According to DFT-PBE, γ-Si3N4 (Fd-3m) (remark: doubtful: it includes the strain energy of another functional's geometry) has a ΔE relative to P63/m of 79.95 meV/atom.